sinoite (N2OSi2), Si-on-N antisite (Si(N)), under the most favorable growth conditions for the defect | r2SCAN with HSE06 band edges (remark: further charges may be stable) | E_form at the VBM (q = +2): 2.28 eV | E_form at the VBM (q = +1): 3.38 eV | E_form at the VBM (q = 0): 5.05 eV | E_form at the VBM (q = -1): 8.20 eV
rhombohedral As6O24SrZr4 (#148), Li replacing Sr (Li(Sr)), under the most favorable growth conditions for the defect | r2SCAN with HSE06 band edges | E_form at the VBM (q = +2): 0.04 eV | E_form at the VBM (q = 0): 1.88 eV | E_form at the VBM (q = -1): 3.41 eV